HSE06 with spin-orbit coupling predicts that hexagonal gallium nitride has a share of Rashba's pattern in the conduction edge's spins in HSE06 of 0.00 %, a valley splitting of the valence edge in HSE06 of 0.000 meV and an excess of the least direct gap over the band gap with spin-orbit coupling in HSE06 of 0.00 eV.